Simulation summary

We ran BEEF-vdW on Co substituting for Mn in Rb2MnF5 (space group P4/mmm) (1 in 4) (remark: doubtful: it includes the strain energy of another functional's geometry) and found that its ΔE_sub is 2.83 eV.

When a film with its surfaces parallel to the (10-10) planes of Ti4Nb3Pt2 (roughly 8 angstroms thick, using the ordered phase's crystallographic axes) is calculated with r²SCAN, the electron work function is 3.87 eV.

When Pb substituting for Ti in B11 TiAu (space group P4/nmm) (1 in 16) is calculated with HSE, the DOS near E_F (about ±0.4 eV) is 0.395 states/eV per atom.

We ran r²SCAN on a neutral vacancy on the Rb sublattice (site 1 of 2) in Rb2KTlBr4 (space group #10) (periodic cell with 32 atoms) and found that its net spin magnetization integrated over the cell is 1 μB and its largest atomic spin magnetic moment is 0.127 μB.